First-principles data

Mg2CdZnTe4 (space group Pm) by HSE06@PBE -> calculated E_g 2.10 eV